Computed values

Within DFT (LDA), Pb₃Sb₈ [R3̄m, No. 166] is found to have a K0 of 47 GPa.
KOsSi [P4/nmm, No. 129] was studied in G₀W₀@r2SCAN, where its excited-electron lifetime at 2 eV from one-shot GW equals 4.1 fs, its G0W0 electron inelastic scattering length at 2 eV equals 1.7 nm, its G0W0 electron inelastic scattering length at 5 eV equals 0.6 nm, its quasihole lifetime at 2 eV from one-shot GW equals 2.5 fs and its hole IMFP at 2 eV (G0W0) equals 0.86 nm.
the Hf₂Zn(110) surface [I4/mmm, No. 139] was studied in DFT-r2SCAN, where its specific surface energy equals 2.02 J m⁻².
SrNiF4 [Cmc21] was studied in r2SCAN+U, where its ΔHf equals -3.27 eV atom⁻¹.
Within DFT-r2SCAN, PbLaO [P4/nmm, No. 129] is found to have a ΔHf of -2.35 eV atom⁻¹.
Sr2PCl [R-3m] was studied in r2SCAN+rVV10, where its κph,a (300 K, r2SCAN BTE) equals 3.32 W/mK, its κph(300 K) parallel to b from the Peierls–Boltzmann equation at the r²SCAN level equals 3.32 W/mK, its κL,c(300 K) from DFT (r2SCAN) + phonon BTE equals 1.57 W/mK, its κ-weighted median phonon MFP (r2SCAN, BTE, 300 K) equals 13.2 nm, its κL (avg., isotopically pure, 300 K, r2SCAN-BTE) equals 2.76 W/mK and its four-phonon contribution to the total scattering rate of heat-carrying phonons at 300 K (BTE, r2SCAN) equals 22.1 %.
Within DFT-r2SCAN, SrAgBi [P63/mmc] is found to have a crystal density of 7.40 g/cc, a formation energy ΔEcp relative to the most competing phases of -41 meV per atom, a cohesive energy (E_coh) of 3.04 eV atom⁻¹ and a density of states at the Fermi level of 0.01 per eV per atom.
Within r2SCAN+rVV10, CdBeSe₂ [I4̄2d, No. 122] is found to have a mean atomic volume of 21.9 A^3/atom.